Computed values

Compound & Space group & System & Functional & Remark & Result \\
\hline
GeMn$_{6}$Zn & P$\bar{6}$m2 & - & DFT (LDA) & doubtful: it includes the strain energy of another functional's geometry & E$_{f}$ 0.58 eV per atom \\
Al$_{4}$AsGa$_{2}$P$_{5}$ & P3m1 & -3% biaxial strain in the (0001) plane & hybrid DFT (HSE06) & - & (0001) out-of-plane strain 1.521 % \\
filled beta-cristobalite-type CsN$_{2}$Ta & Fd$\bar{3}$m & - & optB88-vdW & - & min. optical phonon freq. at Γ (imag. as negative) -124.8 cm-1 \\
GaTiZn & P6$_{3}$/mmc & - & vdW-DF3-opt2 & doubtful: it includes the strain energy of another functional's geometry & E$_{f}$ -0.35 eV per atom \\